compound  symmetry  system  method  remark  result  lab value
monoclinic InAl3P2As2 (010) surface  Cm  slab thickness = 8.0 Å  r2SCAN meta-GGA  -  surface energy 0.84 J/m2  -
SrBiO2Br  P21/m  (010) surface, 4.2 Å film  HSE12  -  ionization energy 6.99 eV  -
tetragonal CaZnSi2N4  I-4  -  DFT-LDA  -  formation energy -1.52 eV/atom  -
beta-strontium orthosilicate  -  Rb_Sr defect (8-fold site), on 1 of 8 sublattice sites  HSE06 hybrid DFT  doubtful: it includes the strain energy of another functional's geometry  substitution energy 5.96 eV  -
tetragonal indium phosphide (100) surface  P42/mnm  slab thickness = 10.8 Å  OFR2  -  electron affinity 3.99 eV  InP (F-43m): electron affinity 4.3 eV ((100) face, cleaned and annealed surface, UV photoemission)
monoclinic Li2MnTeO6  C2  neutral Li_i defect, supercell size: 30 atoms  r2SCAN+rVV10  -  net spin moment of the cell 8 μB; largest spin moment on one atom 2.457 μB  -
SrO4Cl2  Ccce  -  PBEsol+D3  -  mean electron effective mass 0.72 m_e  -
triclinic Cr3AgO8  P-1  Mo_Cr defect (6-fold site), on 1 of 9 sublattice sites  r2SCAN meta-GGA  -  net spin moment of the cell 9 μB; largest spin moment on one atom 2.433 μB  -
monoclinic Cs2ZnPo2  C2/c  Cd_Zn defect, on 1 of 6 sublattice sites  HISS  -  computed widest gap near the Fermi level 2.301 eV; computed gap between filled and empty levels 2.301 eV  -
orthorhombic AgCu2AsSe2S2  Fmm2  -  GGA-PBEsol  -  computed band gap 0.00 eV  -
tetragonal Ti5NbCo4 (110) surface  P4/mmm  slab thickness = 6.3 Å  optB88-vdW  -  net magnetic moment 0.02 μB/atom  -
KNaMoO2F4  P4/nmm  -  GGA-PBEsol  -  formation energy -2.43 eV/atom  -
CaWO4  I41/a  -  HSE06 hybrid DFT  -  computed widest gap near the Fermi level 5.710 eV; computed gap between filled and empty levels 5.710 eV  -
tetragonal Nb2VW  P4/mmm  -  vdW-DF3-opt2  not the ground state; doubtful  density of states within about 0.4 eV of the Fermi level 1.231 states/eV per atom  -
tetragonal Ti4Ga5Sn (110) surface  P4/m  slab thickness = 13.4 Å  HSEsol  -  work function 3.63 eV  -
triclinic Ta2V2C3  P-1  Nb_Ta defect, on 1 of 10 sublattice sites  r2SCAN+SOC  -  density of states within about 0.4 eV of the Fermi level 0.472 states/eV per atom  -
Ti2GaC MAX phase  P63/mmc  Cu substituting for Ga, 25% Cu  GGA-PBEsol  -  density of states within about 0.4 eV of the Fermi level 0.508 states/eV per atom  -
tetragonal LaMnRuP2  I-4m2  -  DFT-LDA  doubtful: it includes the strain energy of another functional's geometry  formation energy -1.03 eV/atom  -
CoC4N2H4Cl2  -  sheet  HSE06 hybrid DFT  -  largest spin moment on one atom 2.693 μB  -
tetragonal Nb4WCr3N4  P4mm  neutral V_Cr defect (site 3 of 3), pure-element reservoirs, 48-atom supercell  r2SCAN+rVV10  -  formation energy 2.83 eV  -
ScRh3B2  P6/mmm  neutral Sc vacancy, 36-atom cell, from the pure elements  MACE-MPA-0 (machine-learned potential)  -  formation energy 3.13 eV  -
YPdAs  -  slab cut parallel to the (100) plane, around 14 Å in thickness, indices relative to the ordered structure's axes, outermost Y exchanged for Sc  GGA-PBEsol  -  work function 2.70 eV  -
monoclinic Ge7SSe3Te3  Cm  Al_Ge defect (site 2 of 7), on 1 of 28 sublattice sites  PET-MAD-S 1.6 (machine-learned potential)  -  substitution energy -0.66 eV  -
LaY4Ag  P4/mmm  -  MACE-MPA-0 (machine-learned potential)  -  volume 30.7 Å³/atom  -
triclinic InGa3PAs3 (010) surface  P1  slab thickness = 8.1 Å  HSEsol  -  electron affinity 3.80 eV  -
HgGaSbTe  R3m  (11-20) surface, 8.9 Å film  r2SCAN+D3(BJ)  -  surface energy 0.41 J/m2  -
stannite Cu2CdSiTe4  I-42m  Be substituting for Cu, 1 in 8  HSE06 hybrid DFT  doubtful: it includes the strain energy of another functional's geometry  substitution energy 1.14 eV  -
tetragonal Pt3Al  P4/mbm  vanadium on the Al site, on 1 of 8 sublattice sites  GGA-PBEsol  -  lattice constant a 5.471 Å; lattice constant c 7.765 Å; mean distance from the doped site to its 10 nearest neighbours 2.693 Å; change in volume per atom -0.209 %  -
SrMgZn  P-6m2  -  GGA-PBEsol  -  bulk modulus 28 GPa  -
tetragonal Ti3Zn2Ga  P4/mmm  -  HSE06 hybrid DFT  -  computed band gap 0.00 eV  -
monoclinic CoAl7  P2/m  Ge_Al defect (site 2 of 5), 3.57% Ge substitution  r2SCAN meta-GGA  -  lattice constant a 4.683 Å; lattice constant b 2.809 Å; lattice constant c 9.068 Å; mean distance from the doped site to its 12 nearest neighbours 2.834 Å; change in volume per atom 0.197 %  -
YTlSeTe  P-6m2  (11-20) surface, 10.5 Å film  HSE06 hybrid DFT  -  ionization energy 4.62 eV  -